Computed values

According to r2SCAN, the (1 0 0) face of In1 La1 O4 Sr1 in #26 has a surface energy γ of 1.1 J/m^2.
According to r2SCAN, the (1 3 1) face of Fe13 Tc3 in #38 has a surface energy γ of 2.7 J/m^2.
According to r2SCAN+rVV10, the (10-1) surface of Y6GaSe3S2 in C2/m has a surface energy γ of 0.8 J/m^2.
At the r2SCAN+rVV10 level, the (01-12) face of Nb4 O15 Ra5 in #164 shows a surface energy γ of 1.0 J/m^2.